An O atom (bonded to 1 In and 2 Ga; 2.27 Å from the defect) at interstitial H (charge +1; as a hydroxyl; nearest metals Ga at 2.4 Å, Zn at 2.5 Å, Ga at 2.8 Å, Zn at 2.9 Å and Ga at 3.1 Å) in amorphous InGaZnO_x (In/Ga/Zn molar ratio 3/2/1) was studied in HSE06 on r2SCAN geometries (remark: such values missed their lab check; a learned potential made the glass), where its quadrupole coupling C_Q of ¹⁷O equals 4.65 MHz.
Within r²SCAN, amorphous WSi2 with one W atom replaced by Zn (averaged over sites) (remark: a learned potential made the glass) is found to have a Bader charge of Zn of 0.19 e, a Bader volume of Zn of 12.4 Å³, a magnetic moment of Zn of 0 μB and a distance from Zn to its nearest atom of 2.46 Å.
An O atom (bonded to 1 In and 2 Zn; 1.90 Å from the defect) at interstitial H (charge +1; as a hydroxyl; nearest metals Zn at 2.3 Å, Zn at 2.3 Å, Zn at 2.6 Å, Zn at 2.9 Å and In at 3.0 Å) in amorphous In-Zn oxide (In:Zn = 1:1) was studied in HSE06 on r2SCAN geometries (remark: such values missed their lab check; a learned potential made the glass), where its quadrupole coupling C_Q of ¹⁷O equals 4.43 MHz.
Within r2SCAN on r2SCAN+rVV10 geometries, 180° domain wall on (010) in ferroelectric orthorhombic Pca2_1 Hf0.5Zr0.5O2 with Y substituted for Hf at the wall (in-register polar layers, tetragonal pattern unchanged, c-axis alternating cation layers, biaxial strain -1% normal to the polar axis, defect charge -1, non-polar parent-cell position (0, 0, 0), 1 defect/53 Å² of wall, oxygen not leaving its cation tetrahedron as the wall moves) (remark: not checked against measurements; the wall slides freely from some places; uncorrected for its images' field, which can attract the wall) is found to have a highest overall climb for the wall to pass the defect (easier direction) of 0.350 eV and a highest overall climb for the wall to pass the defect (harder direction) of 0.485 eV.